DFT results

r2SCAN, for the best-conducting or the mean polarisation run on CaCu2P2 (space group #139) finished: first plasmon energy Ep (best-conducting or mean polarisation) = 17.03 eV
r2SCAN meta-GGA run on RbBrF (space group #139) finished: volume per atom = 26.7 Å^3/atom